unsupported 6-cation-layer (100) slab cleaved from ferroelectric o-ZrO2 (Pca21), polar axis c, 1×2 cell, bare, doped with 1 N for O and 1 F for O per 51 Å² cell, dopants in the outermost cation layer / LDA on r2SCAN+rVV10 geometries (remark: not checked against measurements) / N substitution energy, HF and NH3 consumed and H2O produced 0.942 eV per N / Δ(E_vac,near − E_vac,far) on doping (faces near to and far from the dopants) -0.38 eV
amorphous In-Zn oxide (In:Zn = 5:1), O atom (bonded to 3 In; to 4 In without the defect; 3.30 Å from the defect) at an O vacancy (charge +2; the missing O was bonded to 2 In and 1 Zn; nearest metals Zn at 2.1 Å, In at 2.5 Å, In at 2.5 Å, Zn at 2.6 Å and In at 3.4 Å) / DFT (r2SCAN) (remark: not checked against measurements; a learned potential made the glass; without the cell's charged background, about 0.2 eV higher per unit of positive charge; with the core hole its sign may differ) / initial-state ΔBE(O 1s) vs. the O mean in the defect-free film 0.19 eV / ΔEB(O 1s, initial state) with respect to the same site in the defect-free cell 0.16 eV
a-In–Ga–Zn–O with cation ratio In:Ga:Zn = 1:4:1, O atom (bonded to 2 In and 1 Ga; to 2 In and 2 Ga without the defect; 2.75 Å from the defect) at an O vacancy holding two H (charge 0; as two H on metals; the missing O was bonded to 3 Ga; nearest metals Ga at 2.1 Å, Ga at 2.3 Å, Ga at 2.9 Å, Zn at 3.0 Å and Ga at 3.2 Å) / DFT (r2SCAN) (remark: such values missed their lab check; a learned potential made the glass; includes a lasting rearrangement of the glass) / C_Q(¹⁷O) 5.02 MHz / asymmetry parameter of the nuclear quadrupole interaction 0.33
amorphous-phase Al3O3N, one N2 molecule, at one cell's lowest site, centred 2.11 Å from the nearest atom of the undisturbed glass, closest contact N to Al 2.33 Å / rev-vdW-DF2 on r2SCAN+rVV10 geometries (remark: not checked against measurements; a learned potential made the glass; for the intact gas, which may also react with the glass) / E_sol (vs. free gas, < 0 if bound) 2.37 eV
SiH(CH3)3* dissociation into SiH(CH3)2* and CH3* on I-precovered Mo(110) (5.3 I/nm²), 1.12 nm² cell / harmonic transition-state theory on optB88-vdW//rev-vdW-DF2 (remark: the same calculation in rev-vdW-DF2 missed its lab check on clean surfaces' barriers; the barrier may be too high, as the path starts above the reactants' lowest state; the layer rearranges into a higher form than its reference, and a lower one may exist; only an estimate, as no saddle converged; may be too fast, as any rise to the separated fragments isn't counted) / decadic logarithm of the forward rate coefficient in s⁻¹ at 200 °C -4.5 / decadic logarithm of the forward rate coefficient in s⁻¹ at 300 °C -2.1 / decadic logarithm of the forward rate coefficient in s⁻¹ at 400 °C -0.4 / log10 of the unblocked reaction probability per gas-surface encounter at 300 °C (no blocking by the layer) -14.3
germanium (Ge) (space group Fd-3m), Cr_Ge at the perfect screw dislocation, Burgers vector 1/2⟨110⟩, line along ⟨110⟩, core structure: glide set, reconstructed with a double period, one defect per 16.1 Å of line / DFT (r2SCAN) (remark: this method missed its lab check in Si) / dislocation binding energy for a Fermi level 0.05 eV above the valence band maximum, positive if attractive 0.92 eV / dislocation binding energy for a Fermi level 0.15 eV above the valence band maximum, positive if attractive 1.02 eV
niobium disilicide (NbSi2) (space group P6_222), vacancy-mediated migration of Hf, on Nb's site, paired with a vacancy of Nb / DFT (r2SCAN) (remark: this method missed its lab check; an upper bound) / activation energy of diffusion at a fixed vacancy concentration 4.78 eV
unsaturated As bond with As, Ga and In back-bonds, one each, near the interface of Al2O3 on As-terminated In0.5Ga0.5As(001), 1.4 Å into the In0.5Ga0.5As from interface 2, the lower As-terminated (001) face of In0.5Ga0.5As against Al2O3, total charge 0, reaction: As-H + H2O → As-OH + H2 / r2SCAN+rVV10 (remark: one path at one site in one model; an end point may not be fully relaxed; may include a change elsewhere in the stack; more than one step, with one saddle converged; the path dips below its start; not checked against measurements) / activation barrier in the forward direction 1.62 eV
P21/c-phase Hf0.5Zr0.5O2 with 6.25% of cation sites La, 6.25% of cation sites Gd and 3.12% of O sites vacant to compensate charge, stress-free, one quasi-random Hf14Zr14La2Gd2O62 cell / DFT-LDA (remark: not checked against measurements) / ε∞ (mean) 5.07
amorphous InZnO_x (In/Zn = 1/3), O atom (neighbours Zn at 1.92 Å (which has 4 O), Zn at 1.94 Å (4 O), In at 2.08 Å (5 O), Zn at 2.08 Å (4 O); 2.96 Å from the defect) at an O vacancy holding one H (charge +1; as H on metal; the missing O was bonded to 1 In and 3 Zn; nearest metals Zn at 1.8 Å, In at 2.1 Å, Zn at 2.5 Å, Zn at 2.6 Å and Zn at 2.9 Å) / LAK on r2SCAN geometries (remark: such values missed their lab check; a learned potential made the glass) / C_Q(¹⁷O) -2.92 MHz / asymmetry parameter of the nuclear quadrupole interaction 0.26
LiF(100), reaction Li* + F* + CF3COOH(g) → Li(CF3COO)* + HF(g) at a top Li atom (originally bonded to 5 F), 1.18 nm² cell / HSE06-D3(BJ)//r2SCAN+rVV10 (remark: not checked against measurements) / ligand uptake energy (negative = exothermic) 0.19 eV
Co(CO)4 adsorbed on Si-terminated CoSi2(111) precovered with 5.4 I per nm², 1.12 nm² cell / optB88-vdW//rev-vdW-DF2 (remark: the same calculation in rev-vdW-DF2 missed its lab check on clean surfaces) / surface binding energy of the adsorbate, Eb (negative if bound) -1.24 eV / change in adsorption energy relative to the clean surface (positive = weaker binding) 0.57 eV
a-HfO2 functionalized with OH at 6.7 groups/nm², surface O atom (bonded to Hf, and to Al of the adsorbate; 1.3 Å below the adsorbate-free surface's top heavy atom) beside the adsorbed product of the step O-H* + AlCl3 → O-AlCl2* + HCl, coverage 0.84 per nm² / PBEsol ΔSCF on r2SCAN+rVV10 geometries (remark: its lab check passed, but had no case like this; one small patch, and a learned potential made the glass; the product may have lower forms) / EB(O 1s) (adsorbate-free surface E_vac = 0, calibrated to one experimental line) 534.26 eV / ΔEB(O 1s) relative to the substrate line -0.25 eV
amorphous InGaO_x (In/Ga = 3/1), O atom (bonded to 4 In; 2.70 Å from the defect) at interstitial H (charge -1; as H on metal; nearest metals In at 1.7 Å, In at 2.0 Å, In at 3.0 Å, In at 3.3 Å and In at 3.4 Å) / DFT (r2SCAN) (remark: such values missed their lab check; a learned potential made the glass; usually not the lowest form at this charge) / C_Q(¹⁷O) -3.11 MHz / asymmetry parameter of the nuclear quadrupole interaction 0.57
gaseous mmp, name: 1-methoxy-2-methyl-2-propoxyl radical / binary-encounter-Bethe (BEB) theory on G0W0 levels//ωB97X-D3(BJ) (remark: not checked against measurements) / electron energy E_max at peak ionization cross section 80 eV
wurtzite gallium nitride, Cd–Cd defect pair (Cd_Ga–Cd_Ga), net spin 3 μB at charge +1 and 2 μB at charge 0 / DD-r2SCAN (remark: the spin is unsure; such values missed their lab check) / vertical transition energy for radiative electron capture, initial charge state +1 2.98 eV / vertical photoionization energy for hole emission from charge state +1 0.71 eV
cubic scandium oxide (space group Ia-3), N–H defect pair (N_O–H_i), in its lowest form at each charge / hybrid DFT (HSE06) (remark: the pair may not be bound; not checked against measurements) / lowest principal value of the defect elastic dipole, q = -2, Fermi energy at the valence-band maximum (expansion positive) 6.3 eV / elastic dipole tensor, middle principal component, q = -2, EF at VBM, positive if the defect expands the lattice 9.1 eV / largest principal value of the elastic dipole tensor in charge state -2 with the Fermi level at the VBM (positive for lattice expansion) 10.5 eV
perovskite BaTiO3:Sr,Hf (1 Sr_Ba + 1 Hf_Ti per 8 f.u.), one quasi-random cell, stress-free, space group R3m, pseudocubic axes a ≤ b ≤ c / r2SCAN+rVV10 (remark: not checked against measurements; the cell is polar, so this may be a frozen ferroelectric's response; includes local shifts around the defects) / ionic polarisation using formal charges 20.4 μC/cm²
(V_N + H) near the interface of GaN(0001) with overlying Al2O3, 4.1 Å into the GaN from interface 1, the Ga face, (0001), of GaN against Al2O3 / TASK (remark: one site in one model; a metastable level in HSE06; the passivant doesn't stay bonded at the defect; the same calculation in HSE06 missed its lab check) / +2/+1 trap level above the GaN valence band edge 2.01 eV
neighbouring Mg_B + V_N pair in unsupported monolayer h-BN / rev-vdW-DF2 / ground-state charge for electron chemical potential at midgap 0.00 e
CdI2-type hafnium disulfide, Mn at the Hf position (Mn_Hf) / hybrid DFT (HSE06) (remark: may be too deep; this method missed its lab check on levels) / ZPL position for electron capture by a center of charge 0 1.08 eV / relaxation energy for electron capture in charge state 0 0.58 eV / mean phonon energy of the q → q − 1 electron-capture transition with q = 0 32 meV / lower limit of the Huang-Rhys parameter for electron capture at q = 0 18.0 / classical CC-diagram barrier to nonradiative electron trapping by a defect of charge 0 0.11 eV / Eem (radiative e⁻ capture, initial charge 0) 0.50 eV
dinickel silicide (Ni2Si) (space group Pnma), Ge interstitial (Ge_i) / DFT (r2SCAN) (remark: not checked against measurements; it pushes an atom of Si off its site) / heat of solution of Ge from bulk germanium 4.29 eV
amorphous In-Ga-Zn oxide (In:Ga:Zn = 1:3:6), O atom (bonded to 1 Ga and 3 Zn at 1.90 to 2.09 Å), defect-free, quenched sample 5 / LAK on r2SCAN geometries (remark: such values missed their lab check; a learned potential made the glass; the sign means little, as η is near 1) / C_Q(¹⁷O) 2.50 MHz
wurtzite aluminum nitride (space group P6_3mc), Be–Y defect pair (Be_Al–Y_Al), in its lowest form at each charge / DD-r2SCAN (remark: not checked against measurements) / lowest principal value of the defect elastic dipole, q = -1, Fermi energy at the valence-band maximum (expansion positive) 0.9 eV / elastic dipole tensor, middle principal component, q = -1, EF at VBM, positive if the defect expands the lattice 17.9 eV / largest principal value of the elastic dipole tensor in charge state -1 with the Fermi level at the VBM (positive for lattice expansion) 20.0 eV